At the r2SCAN ΔSCF level, a C-for-O substitution adjacent to an Y-for-Zr substitution in ordered Hf0.5Zr0.5O2 in Pc (polar orthorhombic phase, Hf and Zr in alternate (001) planes, charge +1, on the O site with 2 Zr at 2.04 to 2.16 Å and 1 Hf at 2.13 Å, atom: C with 2 O at 1.49 to 1.50 Å, 2 Hf at 2.11 to 2.33 Å and 1 Y at 2.60 Å, part of the defect) (remark: such values missed their lab check) shows a C 1s core-level shift with respect to C_O in the -2 charge state of 5.27 eV, an initial-state contribution to the C 1s core-level shift relative to substitutional C on the O site in charge state -2 of 4.67 eV and a final-state component of the C 1s CLS (vs. C_O with q = -2) of 0.60 eV.
At the r2SCAN ΔSCF on r2SCAN+rVV10 geometries level, a C atom (in C6H17HfN2O; bonded to 3 H and C; one of 2 alike) of the adsorbed product of the step O-Hf(NEtMe)3* + H2O → O-Hf(NEtMe)2(OH)* + HNEtMe (earlier: Hf(NEtMe)4 binds at O-H and loses NEtMe as HNEtMe) on hydroxylated m-ZrO2(001) at a bridging OH coverage of 7.5 nm⁻² (surface coverage 0.93 nm⁻²) (remark: not checked against measurements; the product may have lower forms) shows a C 1s core-level shift vs. C bound to 3 H and another C in gas-phase TEMAH of -0.65 eV, an initial-state part of the C 1s binding-energy shift relative to C bonded to 3 H and C in gas-phase Hf(NEtMe)4 of 0.34 eV and a C 1s CLS final-state contribution (ref. C bonded to 3 H and C, gaseous Hf(NEtMe)4) of -0.99 eV.